Simulation summary

Crystal & Symmetry & Case & Theory & Result \\
\hline
Cs$_2$Pb$_2$F$_3$Br$_3$ & Pmm2, No. 25 & - & PBEsol & crystallographic density D$_x$ 5.189 g/cm3; mean nearest-neighbor separation 2.699 Å; a 5.124 Å; unit-cell parameter b 7.469 Å; unit-cell edge length c 8.169 Å; mean F-site bond distance (CN = 2) 2.458 Å \\
LiAuTaBr$_6$ & R3, No. 146 & on the lattice of LiAuTaCl6 & LDA & N(E) within ~0.2 eV of E$_F$ 0.597 states/eV per atom \\